Computed values

Within DFT (r2SCAN), tetragonal HfNbSn in I4/mmm, tetragonal (face: (1 1 2)) is found to have a minimum surface energy among terminations of the (112) plane of 1.51 J m-2 and a work function of the most stable (112) termination of 4.31 eV.

Within r²SCAN+rVV10, LaTa2Ge2 in I4/mmm (face: (1 1 2)) is found to have a minimum surface energy among terminations of the (112) plane of 1.41 J m-2.